Calculated properties

Ti5Re2Mo [Pmm2] by r²SCAN -> average distance from Re to its 8 nearest neighbors 2.677 Å